Y3PdO6 (R-3) | r²SCAN | average electron effective mass 12.00 m₀
BaCd(SO4)2 (C2/m) | r²SCAN | average electron effective mass 0.60 m₀
Na2LiAlAs2 (Ibam) | r²SCAN | average electron effective mass 0.50 m₀
AgNiAuF6 (P-31c) | r2SCAN+U | average electron effective mass 13.00 m₀
C8H8O5 (P-1) | r2SCAN+rVV10 | average electron effective mass 5.90 m₀
Ba2MnTe3 (Cmcm) | r2SCAN+rVV10 | average electron effective mass 0.52 m₀
PbYGaCl6 (P4_2nm) | r2SCAN+rVV10 | average electron effective mass 1.00 m₀
K2TlInTe4 (I-42m) | r2SCAN+rVV10 | average electron effective mass 0.27 m₀
NaCaNbO4 (Cmcm) | r²SCAN | average electron effective mass 0.65 m₀
Na2WMoO6 (P2_1/c) | r2SCAN+U | average electron effective mass 0.59 m₀
Ba3PuRe2N8 (P-3m1) | r²SCAN | average electron effective mass 8.10 m₀
TlHgICl2 (P2_1/m) | r2SCAN+rVV10 | average electron effective mass 0.88 m₀
TiP2O7 (P2_1/c) | r²SCAN | average electron effective mass 5.70 m₀
C8H14CaCl2N6O4 (P-1) | r2SCAN+rVV10 | average electron effective mass 24.00 m₀
PbSn2GeBr8 (P2/m) | r2SCAN+rVV10 | average electron effective mass 0.41 m₀
CH2CoO3 (R-3) | r2SCAN+U+rVV10 | average electron effective mass 29.00 m₀